formula & symmetry & system & experimental value & functional & result \\
\hline
Li$_{3}$NbTe$_{3}$S & R3m & - & - & GGA-PBE & bulk modulus B 10 GPa \\
rhombohedral LiNbO$_{3}$ & R3c & - & band gap 4.19 eV (ultraviolet reflectivity) & r2SCAN0 & computed bandgap energy 6.1 eV \\
TiMoN(110) surface & I4$_{1}$md & thickness t = 7.4 Å & - & optB88-vdW & specific surface energy 2.9 J m-2 \\
ThCr2Si2-type LaCo$_{2}$P$_{2}$ & - & - & - & DFT-LDA & near-Fermi-level density of states (DOS, window half-width ≈ 0.4 eV) 0.797 states/eV per atom \\